DFT results

adsorbed Nb cluster of size n = 5 on Mo(110), non-reacted adsorption configuration by r²SCAN+rVV10 (remark: this method missed its lab check) -> energy of the non-flat (heaped or upright) geometry referenced to the flat-lying geometry 1.20 eV
Co6 adsorbed on NH2-terminated α-cristobalite SiO2(101) with 4.9 groups per nm², non-reacted adsorption configuration by DFT-PBEsol (remark: the same calculation in r2SCAN+rVV10 missed its lab check; may include a change of the surface itself; the surface is metastable, as it has a lower form; the flat form isn't level) -> energy of the non-flat (heaped or upright) geometry referenced to the flat-lying geometry -2.35 eV
a 3-atom Zn cluster on bare InP(110), unreacted with the surface by rev-vdW-DF2 (remark: the same calculation in r2SCAN+rVV10 missed its lab check; may include a change of the surface itself) -> energy of the non-flat (heaped or upright) geometry referenced to the flat-lying geometry 0.50 eV
4-atom Sb cluster on the clean buckled-dimer Si(100)-p(2×2) surface, non-reacted adsorption configuration by rev-vdW-DF2 (remark: the same calculation in r2SCAN+rVV10 missed its lab check) -> energy of the non-flat (heaped or upright) geometry referenced to the flat-lying geometry 0.55 eV
a 2-atom Re cluster on bare GaN(10-10), unreacted with the surface by DFT-PBEsol (remark: the same calculation in r2SCAN+rVV10 missed its lab check; rests on an intact structure that is metastable against reacting with the surface) -> energy of the non-flat (heaped or upright) geometry referenced to the flat-lying geometry 1.28 eV
2-atom Sb cluster on bare β-Si3N4(0001), non-reacted adsorption configuration by HSE06+D3(BJ)//r²SCAN+rVV10 (remark: the same calculation in r2SCAN+rVV10 missed its lab check; the surface is metastable, as it has a lower form) -> energy of the non-flat (heaped or upright) geometry referenced to the flat-lying geometry 3.50 eV
a 6-atom Mg cluster on Pt(111), unreacted with the surface by RPBE (remark: the same calculation in r2SCAN+rVV10 missed its lab check; a larger cell may hold a lower, longer shape) -> energy of the non-flat (heaped or upright) geometry referenced to the flat-lying geometry 1.18 eV
supported Sb_3 cluster on θ-TaN(0001) terminated by a complete NH layer at the next N positions, non-reacted adsorption configuration by RPBE (remark: the same calculation in r2SCAN+rVV10 missed its lab check; an idealized termination) -> energy of the non-flat (heaped or upright) geometry referenced to the flat-lying geometry 0.01 eV
a 2-atom W cluster on bare monoclinic WO3(001), unreacted with the surface by rev-vdW-DF2 (remark: the same calculation in r2SCAN+rVV10 missed its lab check; an atom lies within the surface; may include a change of the surface itself; rests on an intact structure that is metastable against reacting with the surface) -> energy of the non-flat (heaped or upright) geometry referenced to the flat-lying geometry 0.06 eV
cluster of 5 bismuth atoms on the otherwise adsorbate-free (110) face of rutile TiO2, non-reacted adsorption configuration by r²SCAN+rVV10 (remark: this method missed its lab check; depends on the slab's thickness) -> energy of the non-flat (heaped or upright) geometry referenced to the flat-lying geometry -1.01 eV
adsorbed Mn cluster of size n = 4 on Ir(111), non-reacted adsorption configuration by DFT-PBEsol (remark: the same calculation in r2SCAN+rVV10 missed its lab check) -> energy of the non-flat (heaped or upright) geometry referenced to the flat-lying geometry 1.98 eV
monolayer MoS2 with an adsorbed Zn_5 cluster, non-reacted adsorption configuration by DFT-PBEsol (remark: the same calculation in r2SCAN+rVV10 missed its lab check; a larger cell may hold a lower, longer shape) -> energy of the non-flat (heaped or upright) geometry referenced to the flat-lying geometry 0.14 eV
cluster of 5 Sn atoms on the bare RuO2(110) surface, non-reacted adsorption configuration by r²SCAN+rVV10 (remark: this method missed its lab check; the slab's magnetism may be an artefact) -> energy of the non-flat (heaped or upright) geometry referenced to the flat-lying geometry 1.38 eV
a 2-atom Pt cluster on W(110), with half a layer of O in threefold hollows (2×1), unreacted with the surface by r²SCAN+rVV10 (remark: this method missed its lab check; rests on an intact structure that is metastable against reacting with the surface) -> energy of the non-flat (heaped or upright) geometry referenced to the flat-lying geometry 3.20 eV
cluster of 5 W atoms on the bare RuAl(110) surface, non-reacted adsorption configuration by RPBE (remark: the same calculation in r2SCAN+rVV10 missed its lab check) -> energy of the non-flat (heaped or upright) geometry referenced to the flat-lying geometry -0.53 eV